Calculated properties

formula; symmetry; method; result
AgGa3As2Se2; P-4m2, #115; r2SCAN; "field gradient Vzz (Se) -23.8 ×10²¹ V/m²; field gradient's asymmetry (Se) 0.58"
Zr4ZnC2Sb; P-6m2, #187; r2SCAN; formation energy -0.74 eV/atom
Sc4Pd2CuGa; R-3m; r2SCAN; volume 17.9 Å³/atom
MnTeO4; Cmmm, #65; r2SCAN+U; "states at the Fermi level per eV per atom of its element (Mn 3d) 0.37; states at the Fermi level per eV per atom of its element (Te 5s) 0.049; states at the Fermi level per eV per atom of its element (Te 5p) 0.007; states at the Fermi level per eV per atom of its element (O 2p) 0.10"